Within DFT-HSE06, Na3In3Se2S4 (space group C2/m) is found to have a calculated band gap of 2.6 eV.
Within DFT-r2SCAN, SnIn2MgN4 (space group No. 121) (lattice fixed to that of MgGa2SnN4) (remark: doubtful) is found to have a static εr of 9.
Within DFT-HSE06, Nb2InC (niobium indium carbide) (space group No. 166) is found to have a calculated band gap of 0.0 eV. As measured, Nb2InC (P63/mmc) has a band gap of 0 eV (a metal, no gap).
ZnHgSTe (space group No. 24) (under uniaxial strain of +1.5% in the [001] direction) was studied in DFT (LDA) (remark: doubtful: the gap is so narrow that the bands may be crossed or inverted), where its calculated Eg (direct) equals 0.042 eV.